DFT (r2SCAN) predicts that Co15Fe2Y2 (R-3m, no. 166) has an enthalpy of formation of -0.1 eV per atom.
r2SCAN+U gives MnSb4O6Cl2 (P212121) an enthalpy of formation of -1.5 eV per atom.
r2SCAN+rVV10 predicts that Ba2Zn2As3 (C2/m) has an enthalpy of formation of -1.0 eV per atom.
r2SCAN+U gives CeNiUO6 (P-31c) an enthalpy of formation of -2.9 eV per atom.
DFT (r2SCAN) gives Gd2MnN3 (Immm, no. 71) an enthalpy of formation of -1.4 eV per atom.
r2SCAN+rVV10 gives AsSb4Y5 (I4/mmm, no. 139) an enthalpy of formation of -1.5 eV per atom.
DFT (r2SCAN) gives CaCu9Sc2 (R-3m, no. 166) an enthalpy of formation of -0.2 eV per atom.
DFT (r2SCAN) gives BCaPt3 (P-6m2, no. 187) an enthalpy of formation of -0.8 eV per atom.
DFT (r2SCAN) gives Cl8Mg2NaTl (P2/m, no. 10) an enthalpy of formation of -1.7 eV per atom.
DFT (r2SCAN) predicts that CoRu2V3 (P4/mmm, no. 123) has an enthalpy of formation of -0.3 eV per atom.
r2SCAN+rVV10 predicts that MnPt2Se6 (C2/m, no. 12) has an enthalpy of formation of -0.5 eV per atom.
r2SCAN+rVV10 predicts that HgMgTe2 (P3m1, no. 156) has an enthalpy of formation of -0.6 eV per atom.
DFT (r2SCAN) predicts that Al5InSc2 (Amm2, no. 38) has an enthalpy of formation of -0.4 eV per atom.
DFT (r2SCAN) predicts that C2In3Ti9 (P-3m1, no. 164) has an enthalpy of formation of -0.5 eV per atom.
r2SCAN+rVV10 predicts that C11H17Br2InN4OS (P-1, no. 2) has an enthalpy of formation of -0.2 eV per atom.
r2SCAN+rVV10 gives Tl2Ge2S5 (C2/c) an enthalpy of formation of -0.5 eV per atom.